DFT results

## Br1 F4 N1 O1 (I4cm), at 3 GPa
HSE06+D3 results
lowest Γ-point phonon frequency excluding acoustic modes (imaginary reported as negative): 80.21 1/cm

## Cu2CdTiS2Se2 (Fmm2), on the lattice of Cu2ZnTiS2Se2
PBEsol results
remark: without LO-TO splitting
highest phonon wavenumber at q = 0 (without LO–TO splitting): 432 1/cm

## LiYSTe (P3m1)
mBEEF results
computed lowest direct bandgap: 2.993 eV

## platinum silver boride Pt6Ag2B (Fm-3m)
optB86b-vdW results
mean atomic volume: 15.0 A^3/atom

## barium scandium titanium oxide Ba2ScTiO6 (Fm-3m)
PET-OMAD-S (machine-learned potential) results
remark: without LO-TO splitting
highest phonon wavenumber at q = 0 (without LO–TO splitting): 713 1/cm

## cobalt gallium germanide Co3Ga2Ge (Cmmm), +2.4% shear, axes [100] and [001]
HSE06 results
net magnetization: 0.42 Bohr magnetons per atom

## intermetallic ScIrCoGa (F-43m)
BEEF-vdW results
lowest Γ-point phonon frequency excluding acoustic modes (imaginary reported as negative): 167.3 1/cm

## As3 Ga2 In4 N3 (Pmm2)
PBEsol results
remark: without LO-TO splitting
highest phonon wavenumber at q = 0 (without LO–TO splitting): 477 1/cm

## Ga3 In3 S1 Se5 (Cm), +0.5% equibiaxial strain in (001)
r2SCAN+D3(BJ) results
unit-cell edge length a: 16.87 Å
b: 3.865 Å
lattice constant c: 12.05 Å
volumetric mass density: 5.047 g cm⁻³
⟨d_NN⟩: 2.489 Å
shortest S–neighbor distance in the first coordination shell: 2.360 Å

## intermetallic Nb2Mo3Al (R-3m)
PBEsol results
remark: without LO-TO splitting
highest phonon wavenumber at q = 0 (without LO–TO splitting): 487 1/cm

## potassium thallium barium bromide KTlBa2Br6 (R3)
r2SCAN results
formation energy: -2.17 eV atom⁻¹

## Mg2NF (R-3m)
r2SCAN results
volumetric mass density: 3.100 g cm⁻³
⟨d_NN⟩: 2.156 Å
unit-cell edge length a: 3.153 Å
lattice constant c: 15.23 Å
Mg-site bond length averaged over the 6 nearest neighbours: 2.229 Å
observed: Mg2NF (tetragonal, I41/amd): density = 3.07 g/cm³ (X-ray density, powder X-ray diffraction)

## ordered Rb0.5Na0.5CaP (P4mm)
r2SCAN results
directionally averaged hole effective mass (harmonic mean): 0.829 mₑ

## ordered InAs0.4Sb0.6 (R3m), +0.75% equibiaxial strain in (11-20)
r2SCAN results
remark: without LO-TO splitting
highest phonon wavenumber at q = 0 (without LO–TO splitting): 206 1/cm

## Mg2Hf2AsP3 (Pm), at 1.5 GPa
PBEsol results
remark: without LO-TO splitting
highest phonon wavenumber at q = 0 (without LO–TO splitting): 334 1/cm

## strontium yttrium copper sulfide SrYCuS3 (Cmcm)
PET-OMat-S (machine-learned potential) results
isotropic shear modulus μ (Hill approximation): 25.76 GPa
E_VRH: 66.94 GPa
Poisson's ratio (Voigt–Reuss–Hill average): 0.299
isotropic aggregate V_P: 4.598 km s⁻¹
v_t (polycrystal): 2.461 km s⁻¹
Debye characteristic temperature from elastic data: 292.6 K